Calculated properties

DFT-LDA predicts that NpRh2Ge2 [I4/mmm] has a volume of 16.6 Å³/atom.
r2SCAN meta-GGA gives Rb2LiNiF6 [Fm-3m] a density of 4.405 g/cm³, a mean distance to the nearest neighbour of 2.116 Å, a lattice constant a of 8.085 Å and a mean distance from the Li site to its 6 nearest neighbours of 2.144 Å.
DFT (PBEsol) predicts that MoCo2Pt [No. 123] has a magnetic moment of 0.05 μB/atom.
CHGNet 0.3.0 (machine-learned potential) gives TiV3C3 [R3m] (-1.5% biaxial strain in the (0001) plane) an energy relative to the unstrained cell of 4.711 meV/atom and a mean in-plane stress, positive in tension of -4.809 GPa.
DFT (PBEsol) gives TiV2CrC4 [No. 160] (-0.75% biaxial strain parallel to (0001)) a computed band gap of 0.00 eV.
r2SCAN meta-GGA gives Cu8AgAu [No. 10] a density of states within about 0.2 eV of the Fermi level of 0.273 states/eV per atom, a shear modulus (Hill average) of 46.27 GPa, a Young's modulus (Hill average) of 125.8 GPa, a Poisson's ratio (Hill average) of 0.360, a longitudinal speed of sound in a polycrystal of 4.493 km/s and a transverse speed of sound in a polycrystal of 2.102 km/s.
SevenNet-0 (machine-learned potential) predicts that V5W2Cr [I4/mmm] has a lowest optical phonon at the zone centre (negative if imaginary) of 87.09 cm⁻¹.
DFT (PBEsol) gives Zr6CuSn [No. 200] (remark: without LO-TO splitting) a highest zone-center phonon of 253 cm-1.
DFT (PBEsol) predicts that Ta3VMn4Co8 [No. 221] (+1.5% biaxial strain parallel to (111)) has a magnetic moment of 1.45 μB/atom.
DFT (PBEsol) predicts that PbHg2Te3 [No. 164] (remark: without LO-TO splitting) has a highest zone-center phonon of 108 cm-1.
r2SCAN meta-GGA predicts that Co2Pt3Ni3 [No. 6] has a mean distance from the Pt site to its 12 nearest neighbours of 2.632 Å.
MACE-MPA-0 (machine-learned potential) predicts that Ti5Mo [No. 164] (remark: doubtful: the cell is unstable against strain in DFT) has a shear modulus (Hill average) of 20.25 GPa, a Young's modulus (Hill average) of 57.22 GPa, an elastic constant C11 of 143.1 GPa, an elastic constant C12 of 112.6 GPa, an elastic constant C13 of 86.17 GPa and an elastic constant C33 of 135.9 GPa.
OFR2 gives ZrB12 [Fm-3m] a density of states within about 0.4 eV of the Fermi level of 0.101 states/eV per atom.
AM05 gives Ta2W3Mo2 [No. 166] (+2% biaxial strain parallel to (0001)) a density of states within about 0.2 eV of the Fermi level of 0.417 states/eV per atom.
PET-OMat-S (machine-learned potential) gives AgC2N3 (silver dicyanamide) [No. 62] (remark: doubtful: it relaxed to a cell whose proportions differ from the given one's by over 8%) a formation energy of 0.29 eV/atom.
HSE06 hybrid DFT gives HfZr4Zn5 [P4/mmm] a density of states within about 0.2 eV of the Fermi level of 0.196 states/eV per atom, a shear modulus (Hill average) of 56.61 GPa, a Young's modulus (Hill average) of 145.4 GPa, an elastic constant C11 of 153.9 GPa, an elastic constant C12 of 90.22 GPa and an elastic constant C13 of 92.63 GPa.